Compound & Case & Method & Remark & Stable charge state at the VBM of amorphous InGaZnO$_{4}$ [e] & Most stable charge state when E$_{F}$ lies at the CBM of a-InGaZnO$_{4}$ [e] \\
\hline
complex of one oxygen vacancy and 2 fluorine atoms near the a-SiO$_{2}$/a-InGaZnO$_{4}$ interface & distance from interface 1 into the amorphous SiO$_{2}$: 5.6 Å & DFT-r2SCAN & one site in one model; shallow levels aren't counted & 1 & 0.00 \\